Simulation summary

At the transition-state theory on r2SCAN+rVV10 level, (1,3-cyclohexadiene)(p-cymene)ruthenium adsorbed on a full inhibitor layer of acetic acid (bound by AcOH + OH* → C2H3O2* + H2O; 3.4 per nm²), less one molecule per cell, on OH-terminated amorphous SiO₂ (4.1 OH nm⁻²) (1.45 nm² cell, gas at 10 Pa) (remark: not checked against measurements; one patch of a glass that a learned potential made; the slab has a lower form; with estimated vibrations) shows a log10 θ_mol,eq (fractional, non-reactive) at 250 °C of -7.0.